Formula	Space group	Functional	Remark	Formation energy per atom [eV atom⁻¹]
FeGaIn	Pmmm	rMS-RPBEl	doubtful: it includes the strain energy of another functional's geometry	0.03
Sc5RhAg4	P4/mmm	r2SCAN meta-GGA	-	-0.44
AlPd3	Pm-3m	MACE-MPA-0 (machine-learned potential)	-	-0.61
Co2MnAl4	I4mm	MACE-MPA-0 (machine-learned potential)	not the ground state; doubtful: it relaxed to a cell whose proportions differ from the given one's by over 8%	-0.28